DFT results

## InAl2PAs2 [Immm, orthorhombic]
r²SCAN results
lowest optical phonon at the zone centre (negative if imaginary): 86.66 cm⁻¹